DFT (LDA) predicts that In2Al2N3P (space group Cm) (+1.5% uniaxial strain along [001], other dimensions held) has a strain energy of 2.238 meV atom⁻¹ and a uniaxial stress (tension positive) of 3.218 GPa.
AM05 predicts that cubic CsRbV₂N₄ (space group F-43m) (ε_[110] = -2%, uniaxial) has a strain energy of 2.595 meV atom⁻¹ and a uniaxial stress (tension positive) of -2.247 GPa.
PET-MAD-S 1.6 (machine-learned potential) predicts that monoclinic CdZn₃W₄O₁₆ (space group P2) (under biaxial strain of +2% in the (100) plane) has a strain energy of 4.915 meV atom⁻¹ and a mean in-plane stress σ_∥ (positive = tensile) of 3.189 GPa.
GFN1-xTB (tight binding) gives SnSi7 (space group R3m) (-1% biaxial strain in the (0001) plane) a strain energy of 2.390 meV atom⁻¹ and a mean in-plane stress σ_∥ (positive = tensile) of -1.607 GPa.